{"compound": "the aqueous cleavage of the Ge-O bond of GeH(SiH3)2-OH (a cluster model of SiGe) by H3PO4", "system": "3 further explicit waters, etchant at 1 mol/L, associative path", "method": "ωB97M-V/SMD//B3LYP-D4", "remark": "this method missed its lab check; no saddle was found, so a constrained structure stands in for it", "E_el(TS2, Ge–O cleavage) − E_el(separated reactants) [kJ mol⁻¹]": -50.1}
{"compound": "the aqueous cleavage of the Si-Ge bond of SiH-Ge at a corner of a ten-atom cage cut from silicon and capped with H, as on a (111) face, with Si elsewhere (a cluster model of SiGe) by HF", "system": "3 further explicit waters, etchant at 1 mol/L, associative path", "method": "ωB97M-V/SMD//B3LYP-D4", "remark": "this method missed its lab check; no saddle was found, so a constrained structure stands in for it", "E_el(TS2, Si–Ge cleavage) − E_el(separated reactants) [kJ mol⁻¹]": 59.7}
{"compound": "aqueous-phase rupture of the Ta–O linkage in TaO(OH)₂-OTaO(OH)₂, a cluster mimicking Ta₂O₅, by HF₂⁻ in the presence of NH₄⁺", "system": "via initial addition of the incoming ligand to the metal, 1 M etchant as a preformed complex, 3 added explicit waters", "method": "ωB97M-V/SMD//B3LYP-D4", "remark": "this method missed its lab check; the vibrations don't confirm a saddle; includes the metal's uptake of water; the metal may hold too few waters; forms with a further bridge, which can be much lower, were left out", "relative electronic energy of TS2 (Ta–F bond forming, separated reactants = 0) [kJ mol⁻¹]": -173.1}
{"compound": "oxidation of the Si-C bond in the SiC-or-SiCO model cluster Si(OH)F₂-CH₂SiH₃ by H₂SO₅ in water", "system": "3 extra explicit H2O, preassociated etchant at 1 mol/L, multistep oxidation", "method": "ωB97M-V/SMD//B3LYP-D4", "remark": "this method missed its lab check; probably too high, as this functional overestimates saddles with a long O-O bond", "relative electronic energy of TS2 (C-O forming, Si-C breaking, O-O breaking, H transfer) vs. separated reactants [kJ mol⁻¹]": 90.0}
{"compound": "GeH₂(OH)-GeH₃ germanium cluster model with its Ge-Ge bond oxidized by peroxyacetic acid and HF in aqueous solution", "system": "3 extra explicit H2O, preassociated etchant at 1 mol/L, multistep oxidation", "method": "ωB97M-V/SMD//B3LYP-D4", "remark": "this method missed its lab check; probably too high, as this functional overestimates saddles with a long O-O bond", "electronic energy of the second transition state relative to the separated reactants (Ge-O forms, Ge-Ge breaks, O-O breaks and 2 H transfers) [kJ/mol]": 57.0}
{"compound": "breaking of the Si-Ge bond in a cluster model of SiGe, Si(SiH₃)₂(OH)-GeH₃, on reaction with OH⁻ in the aqueous phase", "system": "explicit solvation by 3 further H2O, 1 mol dm⁻³ etchant, by an associative mechanism", "method": "ωB97M-V/SMD//B3LYP-D4", "remark": "this method missed its lab check; no saddle was found, so a constrained structure stands in for it", "E_el(TS2, Si–Ge cleavage) − E_el(separated reactants) [kJ mol⁻¹]": -74.0}